First-principles data

Task: estimate the r2SCAN+rVV10 result for HfI4 adsorbed on Ru(0001) (clean surface) (1.01 nm² of surface per supercell).
Answer: adsorption-induced change in cell dipole moment, positive with the positive end outward 0.68 e Å, adsorption-induced change in work function, ΔW -1.29 eV, ZPE correction to the adsorption energy 0.01 eV and harmonic entropy change of adsorption, ΔS_ads(250 °C, 1 bar) -188 J/(mol K)

Q: What does r2SCAN+rVV10 give for RuO4 adsorbed on amorphous SiO2 with 4.1 F per nm² (1.45 nm² cell) (remark: one patch of a glass that a learned potential made; the slab has a lower form)?
A: The adsorption-induced change in cell dipole moment, positive with the positive end outward is 0.02 e Å, the ZPE correction to the adsorption energy is 0.02 eV and the harmonic entropy change of adsorption, ΔS_ads(250 °C, 1 bar) is -136 J/(mol K).

Task: estimate the r2SCAN+rVV10 result for H2 adsorbed on amorphous Si3N4 with 4.3 NH2 and 4.3 NH per nm², carrying the product of N-H* + Ru(EtCp)2 → N-Ru(EtCp)* + EtCpH (1.16 nm² of surface per supercell) (remark: one patch of a glass that a learned potential made; the precursor's own reaction is doubtful; the slab has a lower form).
Answer: adsorption-induced change in cell dipole moment, positive with the positive end outward -0.13 e Å, ZPE correction to the adsorption energy 0.05 eV and harmonic entropy change of adsorption, ΔS_ads(250 °C, 1 bar) -74 J/(mol K)

Q: What does r2SCAN+rVV10 give for methoxo(methyl)bis(methylcyclopentadienyl)hafnium adsorbed on Mo(110) (clean surface) (1.12 nm² of surface per supercell) (remark: crowded by its periodic images; the adsorbed molecule has a nearly broken bond)?
A: The adsorption-induced change in cell dipole moment, positive with the positive end outward is 0.87 e Å, the adsorption-induced change in work function, ΔW is -1.45 eV, the ZPE correction to the adsorption energy is -0.17 eV and the harmonic entropy change of adsorption, ΔS_ads(250 °C, 1 bar) is -253 J/(mol K).

Task: estimate the r2SCAN+rVV10 result for MoCl5 adsorbed on chlorinated monoclinic HfO2(-111) surface with 2.3 terminal and 6.9 bridging Cl atoms per nm² (1.31 nm² of surface per supercell) (remark: includes the strain of a crowded layer).
Answer: adsorption-induced change in cell dipole moment, positive with the positive end outward -0.33 e Å, ZPE correction to the adsorption energy 0.02 eV and harmonic entropy change of adsorption, ΔS_ads(250 °C, 1 bar) -177 J/(mol K)

Q: What does r2SCAN+rVV10 give for H2 adsorbed on a full inhibitor layer of hexamethyldisilazane (bound by SiMe3(NHSiMe3) + H* → SiC3H9* + SiC3H11N; 2.7 per nm²) on amorphous Al2O3 with 7.2 OH per nm² (1.11 nm² cell) (remark: one patch of a glass that a learned potential made; the slab has a lower form)?
A: The adsorption-induced change in cell dipole moment, positive with the positive end outward is -0.02 e Å, the ZPE correction to the adsorption energy is 0.06 eV and the harmonic entropy change of adsorption, ΔS_ads(250 °C, 1 bar) is -77 J/(mol K).

Q: What does r2SCAN+rVV10 give for acetylacetone (enol) adsorbed on bare TiN(100) (1.16 nm² cell)?
A: The adsorption-induced change in cell dipole moment, positive with the positive end outward is -0.27 e Å, the adsorption-induced change in work function, ΔW is 0.39 eV, the ZPE correction to the adsorption energy is 0.01 eV and the harmonic entropy change of adsorption, ΔS_ads(250 °C, 1 bar) is -225 J/(mol K).

Q: What does r2SCAN+rVV10 give for tris(cyclopentadienyl)lanthanum adsorbed on W(110) (clean surface) (1.13 nm² of surface per supercell) (remark: crowded by its periodic images; the adsorbed molecule has a nearly broken bond)?
A: The adsorption-induced change in cell dipole moment, positive with the positive end outward is 0.71 e Å, the adsorption-induced change in work function, ΔW is -1.14 eV, the ZPE correction to the adsorption energy is -0.14 eV and the harmonic entropy change of adsorption, ΔS_ads(250 °C, 1 bar) is -223 J/(mol K).